DFT results

Calculations on the point defect V_B⁰ in tetragonal Mg3BN3 (space group P4/mmm, no. 123) (56-atom cell) with GGA-PBEsol yield a net spin magnetisation per cell of 3 μ_B and a max. atomic spin moment ms of 0.372 μ_B.
With OFR2, we obtain for the point defect Mn_Ag (site 2 of 4) in monoclinic HgAg4Ge2S7 (space group Cc, no. 9) (1 in 8) (remark: doubtful: the moment doesn't fit the electron count, so bands are partly filled on this k-mesh) a net spin magnetisation per cell of 4.111 μ_B and a max. atomic spin moment ms of 4.152 μ_B.
Calculations on the point defect C_i⁰ in rhombohedral SnTi4Te8 (space group R-3m, no. 166) (26-atom cell) with GGA-PBEsol (remark: doubtful) yield a net spin magnetisation per cell of 0.217 μ_B and a max. atomic spin moment ms of 0.067 μ_B.
With rVV10, we obtain for H substituting for O in ZrSiO4 (space group I41/amd) (1 in 24) a net spin magnetisation per cell of 1 μ_B and a max. atomic spin moment ms of 0.304 μ_B.
With HSEsol, we obtain for the point defect Mg_Li in rhombohedral TaSr3LiO6 (space group R-3c, no. 167) (1 in 4) (remark: doubtful) a net spin magnetisation per cell of 0.250 μ_B and a max. atomic spin moment ms of 0.027 μ_B.
With r²SCAN+rVV10, we obtain for a neutral Br vacancy (site 2 of 2) in Na2PbMnBr6 (space group R3) (30-atom cell) a net spin magnetisation per cell of 16 μ_B and a max. atomic spin moment ms of 4.603 μ_B.
With B1WC, we obtain for the point defect Sb_Te in hexagonal AuRbTe (space group P6_3/mmc, no. 194) (1 in 8) (remark: doubtful) a net spin magnetisation per cell of 0.498 μ_B and a max. atomic spin moment ms of 0.060 μ_B.
Calculations on the point defect V_F⁰ (site 3 of 3) in triclinic Ag2PdF5 (space group P-1, no. 2) (32-atom cell) with r²SCAN (remark: doubtful) yield a net spin magnetisation per cell of 3 μ_B.
Calculations on As substituting for P in ZnFePO5 (space group P-1) (1 in 4) with LDA yield a net spin magnetisation per cell of 0.001 μ_B and a max. atomic spin moment ms of 3.909 μ_B.
With r²SCAN, we obtain for the point defect Mo_Ag in chalcopyrite AlAgTe2 (1 in 8) a net spin magnetisation per cell of 5 μ_B and a max. atomic spin moment ms of 3.556 μ_B.
With DD-PBE0, we obtain for a neutral Ca vacancy in Ca2TiO4 (space group Fddd) (28-atom cell) a net spin magnetisation per cell of 2 μ_B.
With mBEEF, we obtain for the point defect In_Sn (site 2 of 2) in monoclinic TaSnO3 (space group C2, no. 5) (1 in 6) (remark: doubtful: the moment doesn't fit the electron count, so bands are partly filled on this k-mesh) a net spin magnetisation per cell of 0.778 μ_B and a max. atomic spin moment ms of 0.093 μ_B.
Calculations on Be substituting for O in 2H-BaNiO3 (space group P63/mmc) (1 in 18) with GGA-PBEsol yield a net spin magnetisation per cell of 2 μ_B and a max. atomic spin moment ms of 0.370 μ_B.
Calculations on the point defect V_Cl⁰ in trigonal TcCoCl6 (space group P-31m, no. 162) (24-atom cell) with r²SCAN+rVV10 yield a net spin magnetisation per cell of 9 μ_B and a max. atomic spin moment ms of 2.601 μ_B.
With r²SCAN, we obtain for the point defect Sb_Hg (site 2 of 2) in orthorhombic HgCuSeBr (space group Pmma, no. 51) (1 in 8) a net spin magnetisation per cell of 0.965 μ_B and a max. atomic spin moment ms of 0.194 μ_B.
Calculations on the point defect Zr_In in hexagonal InNi3 (1 in 6) with r²SCAN (remark: doubtful) yield a net spin magnetisation per cell of 3.252 μ_B.
With r²SCAN, we obtain for the point defect Ga_Si in orthorhombic Mg2SiO4 (space group Cmc2_1, no. 36) (1 in 6) a net spin magnetisation per cell of 1 μ_B and a max. atomic spin moment ms of 0.151 μ_B.
With optB88-vdW, we obtain for the point defect Cd_In (site 1 of 4) in trigonal AlIn2P2As (space group P3m1, no. 156) (1 in 16) (remark: doubtful) a net spin magnetisation per cell of 0.461 μ_B and a max. atomic spin moment ms of 0.047 μ_B.
With r²SCAN+rVV10, we obtain for the point defect Zn_Pd in hexagonal Ni2PdCo (space group P-6m2, no. 187) (1 in 9) (remark: doubtful) a net spin magnetisation per cell of 33.84 μ_B.
With r²SCAN, we obtain for the point defect Ga_Mg in zinc-blende MgTe (1 in 16) a net spin magnetisation per cell of 1 μ_B and a max. atomic spin moment ms of 0.248 μ_B.
With rev-vdW-DF2, we obtain for a neutral In vacancy (site 2 of 2) in Sc4In2AlN7 (space group Cm) (42-atom cell) (remark: doubtful: the moment doesn't fit the electron count, so bands are partly filled on this k-mesh) a net spin magnetisation per cell of 1.835 μ_B and a max. atomic spin moment ms of 0.259 μ_B.
Calculations on S substituting for Cl (site 2 of 2) in RbCl (space group R3m) (12.5% S) with LAK yield a net spin magnetisation per cell of 1 μ_B.
With r²SCAN, we obtain for the point defect V_La⁰ in rhombohedral CoLa2CaO6 (space group R-3, no. 148) (30-atom cell) a net spin magnetisation per cell of 6 μ_B.
Calculations on the point defect Ru_Ta in cubic TaKO3 (space group Pm-3m, no. 221) (1 in 8) with r²SCAN+D3(BJ) yield a net spin magnetisation per cell of 3 μ_B and a max. atomic spin moment ms of 1.678 μ_B.